CaNi₂Si₂ (space group I4/mmm) was studied in r2SCAN (remark: not checked against measurements), where its product of bulk resistivity and electron mean free path for current along a, with constant mean free path equals 8.73 ×10⁻¹⁶ Ω m², its (ρ₀λ)_c, constant mean free path equals 11.3 ×10⁻¹⁶ Ω m² and its ρλ averaged over directions at constant λ equals 9.45 ×10⁻¹⁶ Ω m².
Within TASK, ScGe₂ (space group Cmcm) (remark: not checked against measurements) is found to have a product of bulk resistivity and electron mean free path for current along a, with constant mean free path of 13.1 ×10⁻¹⁶ Ω m², a product of bulk resistivity and electron mean free path for current along b, with constant mean free path of 19.4 ×10⁻¹⁶ Ω m², a (ρ₀λ)_c, constant mean free path of 9.52 ×10⁻¹⁶ Ω m² and a ρλ averaged over directions at constant λ of 12.9 ×10⁻¹⁶ Ω m².
Within HSE06, VRh (space group P4/mmm) (r2SCAN structure) (remark: the lattice has imaginary phonons at 295 K in one or more functionals) is found to have a product of bulk resistivity and electron mean free path for current along a, with constant mean free path of 5.11 ×10⁻¹⁶ Ω m², a (ρ₀λ)_c, constant mean free path of 5.84 ×10⁻¹⁶ Ω m² and a ratio λ/⟨σ⟩ of mean free path to direction-averaged conductivity (constant λ) of 5.33 ×10⁻¹⁶ Ω m².
Pd₃In (space group Pm3̄m) (r²SCAN geometry) was studied in r2SCAN, where its ρ₀λ figure of merit in the constant-mean-free-path approximation equals 9.95 ×10⁻¹⁶ Ω m².